Computed values

Within r²SCAN, Zn5Zr3 (Amm2, orthorhombic) is found to have a spectral width of the hyperbolic regime of 0.00 eV and an average interband ε₂ between 800 and 2500 nm of 38.

Au7MgBa2 (P-4m2, tetragonal) was studied in r²SCAN, where its cell volume per atom equals 24.3 Å³/atom.